Simulation summary

According to rev-vdW-DF2, TiF4 adsorbed on Al-terminated γ-TiAl(110) precovered with 19.0 Ti per nm² (1.37 nm² cell) (remark: the surface itself rearranges; the layer rearranges into a lower form than its reference; it may split as it lands) has a shortest bond from adsorbate Ti to surface Ti of 2.82 Å, a shortest bond from adsorbate F to surface Ti of 2.08 Å and a longest Ti-F bond length within the adsorbate of 2.16 Å.